Computed values

formula, symmetry, functional, mean atomic volume [Å³/atom]
Ag4PbMg2SnS8, P-4, r²SCAN+rVV10, 23.9
In2VO4(AsO4), "Amm2, orthorhombic", r²SCAN+rVV10, 13.1